Calculated properties

AK13 gives LiAl2TaO6 (Pnnm) a directional harmonic mean hole mass ⟨1/mh*⟩⁻¹ of 1.950 m_0.

r2SCAN predicts that Ba2Cu3S5 (Cmmm) has a lowest q = 0 optical phonon frequency ν_opt (minus sign if imaginary) of 33.23 cm-1.

LDA predicts that Ge3Si (P-4m2) (pressure: 4 GPa) (remark: doubtful: the gap is so narrow that the bands may be inverted) has a directional harmonic mean hole mass ⟨1/mh*⟩⁻¹ of 0.102 m_0.

PBEsol gives KNa2P (Pmmn) (remark: without LO-TO splitting) a highest-frequency Γ mode without LO–TO splitting of 229 cm-1.

vdW-DF-C09 predicts that Nb3Mn2Pd (P4/mmm) has a density of electronic states g(E) within roughly 0.2 eV on either side of the Fermi level of 0.595 states/eV per atom.

r2SCAN gives RbNaZnS2 (C2/c) (under +3.6% shear between [010] and [100]) (remark: without LO-TO splitting) a highest-frequency Γ mode without LO–TO splitting of 331 cm-1.

PBEsol gives Al5PAs2Sb2 (Imm2) (remark: doubtful) a relative permittivity εr (electronic contribution, averaged over directions) of 10.47, a lattice thermal conductivity (κxx + κyy + κzz)/3 at 300 K of 26.95 W/(m K), a mean κ_lat of the monoisotopic crystal at T = 300 K of 27.33 W/(m K) and a mean long-wavelength refractive index of 3.236.

PBEsol+D3(BJ) gives Si5C3 (I-42m) (remark: doubtful: it includes the strain energy of another functional's geometry) an E_form of 0.06 eV per atom.

When unstrained AlSb (cubic, F-43m) is measured, the density is 4.26 g/cm³ (298 K). r2SCAN predicts that zinc blende AlSb ((001) biaxial strain, ε = -2.4%) has a crystal density of 4.291 g/cm³, an average distance from each atom to its closest neighbor of 2.655 Å, a distance from antimony to the closest atom in its first coordination shell of 2.655 Å, a longest Sb bond length in the first coordination shell of 2.655 Å and an out-of-plane strain ε⊥ for the (001) orientation of 2.233 %.

PET-MAD-S 1.6 (machine-learned potential) predicts that BaScCuSe3 (Cmcm) has a lowest q = 0 optical phonon frequency ν_opt (minus sign if imaginary) of 54.69 cm-1, a lattice thermal conductivity (κxx + κyy + κzz)/3 at 300 K of 2.405 W/(m K) and a mean κ_lat of the monoisotopic crystal at T = 300 K of 2.429 W/(m K).

r2SCAN predicts that Sr2TaNbF14 (Pm) has an E_form of -3.78 eV per atom.

LDA gives ZrV4W (F-43m) (at 9 GPa) a mean atomic volume of 13.9 Å³/atom.

HSE06 gives Mg3Ir2RhIn3 (P-62m) an E_form of -0.38 eV per atom.

rSCAN gives PdNi2Al (P4/mmm) a net magnetic moment μ of 0.20 Bohr magnetons per atom.

PBEsol+DMFT predicts that CrFe4Co (F-43m) (at the lattice parameters of CrFe4Pd) has a largest paramagnetic-state d-shell local moment at long times of 4.002 Bohr magnetons and a largest instantaneous d-electron local moment of 4.158 Bohr magnetons.

DSH gives Zr3SSe5 (P3m1) (ε_biax = +2% in the (0001) plane, all other strains zero) a theoretical bandgap energy of 1.32 eV.

r2SCAN gives K4HClBr2 (P2/m) (+0.75% biaxial strain in the (001) plane) a longest Cl bond length in the first coordination shell of 3.136 Å and an out-of-plane strain ε⊥ for the (001) orientation of -0.713 %.

PBEsol+DMFT predicts that Ru3Al5 (I4mm) has a theoretical bandgap energy of 0.00 eV.

r2SCAN gives Li3VTe4 (P-43m) a lowest q = 0 optical phonon frequency ν_opt (minus sign if imaginary) of 27.67 cm-1.

PBEsol predicts that Cd2GeSe4 (I-42m) has an elastic stiffness constant C33 of 38.32 GPa, an elastic stiffness constant C44 of 20.72 GPa, an isotropic Poisson ratio (VRH) of 0.301, an aggregate compressional wave velocity VP of 2.966 km s⁻¹, an isotropic aggregate VS of 1.581 km s⁻¹ and a Debye temperature from elastic wave velocities of 174.1 K.

DD-r²SCANH gives ZnBiS2I (C2/m) a theoretical min. direct gap of 2.990 eV.

rVV10 predicts that Hf2SnS3Se3 (P3m1) ((0001) biaxial strain, ε = +1.5%) has a lowest q = 0 optical phonon frequency ν_opt (minus sign if imaginary) of 18.70 cm-1.

BEEF-vdW gives Pb2Se3S (Fmm2) an E_form of -0.36 eV per atom.

r2SCAN predicts that CuSnBi (F-43m) has a mean atomic volume of 24.3 Å³/atom.